{"formula": "aqueous Ga–P hydrolysis (cluster: Ga(OH)2(H2O)-PH2, model for: GaP, reagent: H2O, assisting species: NH3)", "case": "3 more waters included explicitly, 1 mol dm⁻³ etchant, proceeds by hydrolysis", "xc": "PBE0-D3(BJ)/SMD//B3LYP-D4", "remark": "this method missed its lab check; the metal has fewer neighbors than in many solids, so may react far more easily than its film; the metal may hold too few waters; ωB97M-V's barriers on metals are below measured ones", "Gibbs free energy barrier at 25 °C (largest rise from the reactants or any preceding minimum) [kJ/mol]": 74.1, "log10 of the Eyring rate constant per bond (s⁻¹) at 25 °C and 1 M etchant": -0.2}